Rb₂PuSe₃ (C2/m) by r2SCAN+rVV10 shifted to the HSE06 gap → static refractive index n(0) 2.46, electronic dielectric constant 6.06, real part of the complex refractive index at 589 nm 2.26, double refraction at long wavelengths 0.373, birefringence at a wavelength of 589 nm 0.615, photon energy at which the direct absorption coefficient reaches 1 μm⁻¹ 1.38 eV
Rb₂KCaF₅ (P4/mmm) by r2SCAN shifted to the HSE06 gap → static refractive index n(0) 1.41, electronic dielectric constant 1.98, real part of the complex refractive index at 589 nm 1.41, double refraction at long wavelengths 0.002, birefringence at a wavelength of 589 nm 0.002, Abbe number Vd 93
CsNa₂Fe₃(P₂O₇)₂Cl (C2/c) by r2SCAN+U shifted to the HSE06 gap → static refractive index n(0) 1.68, electronic dielectric constant 2.83, real part of the complex refractive index at 589 nm 1.70, double refraction at long wavelengths 0.028, birefringence at a wavelength of 589 nm 0.030, Abbe number Vd 55
Sc₂O₂Se (I4/mmm) by r2SCAN shifted to the HSE06 gap → static refractive index n(0) 2.56, electronic dielectric constant 6.54, real part of the complex refractive index at 589 nm 2.74, double refraction at long wavelengths 0.292, birefringence at a wavelength of 589 nm 0.385, photon energy at which the direct absorption coefficient reaches 1 μm⁻¹ 3.09 eV
Tl₃LaCe₂Se₆ (C2/m) by r2SCAN+rVV10 shifted to the HSE06 gap → static refractive index n(0) 2.46, electronic dielectric constant 6.06, real part of the complex refractive index at 589 nm 2.59, double refraction at long wavelengths 0.005, birefringence at a wavelength of 589 nm 0.001, photon energy at which the direct absorption coefficient reaches 1 μm⁻¹ 2.59 eV
Ca₂PbCl₆ (P-31m) by r2SCAN shifted to the HSE06 gap+SOC → static refractive index n(0) 1.82, electronic dielectric constant 3.30, real part of the complex refractive index at 589 nm 1.86, double refraction at long wavelengths 0.029, birefringence at a wavelength of 589 nm 0.031, Abbe number Vd 24
Ba₅Cd₂As₄O₂ (C2/m) by r2SCAN+rVV10 shifted to the HSE06 gap → static refractive index n(0) 2.94, electronic dielectric constant 8.66, real part of the complex refractive index at 589 nm 3.57, double refraction at long wavelengths 0.196, birefringence at a wavelength of 589 nm 0.382, photon energy at which the direct absorption coefficient reaches 1 μm⁻¹ 0.85 eV
NaCeCl₄ (P-1) by r2SCAN+U shifted to the HSE06 gap → static refractive index n(0) 1.66, electronic dielectric constant 2.76, real part of the complex refractive index at 589 nm 1.68, double refraction at long wavelengths 0.024, birefringence at a wavelength of 589 nm 0.025, Abbe number Vd 54
C₁₅H₁₃NO₃ (P-1) by r2SCAN+rVV10 shifted to the HSE06 gap → static refractive index n(0) 1.86, electronic dielectric constant 3.46, real part of the complex refractive index at 589 nm 1.97, double refraction at long wavelengths 0.542, birefringence at a wavelength of 589 nm 0.713, photon energy at which the direct absorption coefficient reaches 1 μm⁻¹ 2.56 eV
tetragonal RbCrF3 perovskite (I4/mcm) by r2SCAN+U shifted to the HSE06 gap → static refractive index n(0) 1.55, electronic dielectric constant 2.40, real part of the complex refractive index at 589 nm 1.57, double refraction at long wavelengths 0.069, birefringence at a wavelength of 589 nm 0.091, Abbe number Vd 28
Ba₄RhSbO₈ (Cmmm) by r2SCAN shifted to the HSE06 gap → static refractive index n(0) 2.05, electronic dielectric constant 4.22, real part of the complex refractive index at 589 nm 2.11, double refraction at long wavelengths 0.078, birefringence at a wavelength of 589 nm 0.095, photon energy at which the direct absorption coefficient reaches 1 μm⁻¹ 3.98 eV
MgMn₄O₈ (R-3m) by r2SCAN+U shifted to the HSE06 gap → static refractive index n(0) 2.24, electronic dielectric constant 5.00, real part of the complex refractive index at 589 nm 2.37, double refraction at long wavelengths 0.238, birefringence at a wavelength of 589 nm 0.275, photon energy at which the direct absorption coefficient reaches 1 μm⁻¹ 2.96 eV